Simulation summary

When AgMg3Zn2 [Amm2] is calculated with DFT-LDA, the formation enthalpy is -0.09 eV per atom.
When Rh3Pt3Au2Zn4 [I4/mmm] is calculated with r2SCAN meta-GGA, the crystallographic density D_x is 14.80 g/cm³, the mean nearest-neighbour distance is 2.617 Å, the lattice constant a is 4.206 Å, the cell parameter along the c axis is 19.65 Å, the mean separation ⟨d⟩ between platinum and its 12 closest neighbors is 2.771 Å and the mean separation ⟨d⟩ between rhodium and its 12 closest neighbors is 2.771 Å.
When RbZnLuBr6 [P312] is calculated with DFT (PBEsol), the θ_D from the mean sound velocity is 117.6 K.
We ran DD-PBE0 on LiZrNO [Pmmn] and found that its calculated minimum vertical band gap is 2.883 eV.